Calculations on tetragonal Ta3VO8 in I-42m with DFT-HSE06 (remark: doubtful) yield a theoretical E_g of 0.36 eV.